Computed values

formula & system & method & remark & result \\
\hline
(Ga, P) co-doped rutile TiO$_2$ with 1 Ga and 1 P on Ti sites in 16 formula units & energetically most favorable arrangement found, stress-free (P1), referred to the ideal rutile cell with a ≤ b & PBEsol & not checked against measurements; the rutile cell can't hold a distortion that may lower it & a-axis lattice constant 4.627 Å; unit-cell edge length b 4.638 Å; c-axis length 2.930 Å; volume per f.u. 31.43 Å^3; maximum absolute deviation of the lattice angles α, β, γ from 90° 0.8 ° \\
pristine TiN (100) facet & surface Ti atom (bonded to 5 N, and to S of the adsorbate; 0.1 Å below the adsorbate-free surface's top heavy atom) beside intact adsorbed SO2, 0.86 nm⁻² coverage & PBEsol ΔSCF on r2SCAN+rVV10 geometries & its lab check passed, but had no case like this & binding energy offset of the titanium 2p3/2 photoemission peak from the substrate's own peak -0.02 eV \\
GaF$_3$ (01-12) facet at its site of sixfold coordination & reaction GaBr* + F* + SiBr4(g) → GaBr2* + SiFBr3(g) at a top Ga atom (originally bonded to 6 F), cell area 2.01 nm² & HSE06-D3(BJ)//r2SCAN+rVV10 & not checked against measurements; a state may be metastable & ΔE$_{rxn}$ for the ligand-uptake step -0.50 eV \\
AlAs (F-43m) with Ge on 3.12% of the As sites (6.8×10²⁰ cm⁻³) & periodic array of neutral dopants, at the undoped r2SCAN lattice, no spin-orbit coupling & r2SCAN & the same calculation in HSE06 missed its lab check & optical effective mass of the undoped host at the same hole concentration in the rigid-band approximation 0.552 mₑ; bare plasma frequency ω$_p$ of the pristine host under rigid-band p-type doping to the same carrier density 1.31 eV \\